First-principles data

According to PBE+D3(BJ), WMoS2Se2 [P-6m2] (at 4 GPa) has a volume change of -5.760 %.

At the DFT (PBEsol) level, Si3C [R3m] (at 10 GPa) shows a volume change of -7.341 %.

At the PBE+D3(BJ) level, Al<sub>2</sub>NP [P-6m2] (pressurized to 4 GPa) shows a volume change of -5.528 %.

At the DFT (PBEsol) level, KAlMo2O8 [P-3m1] (at 4.5 GPa) shows a volume change of -9.229 %.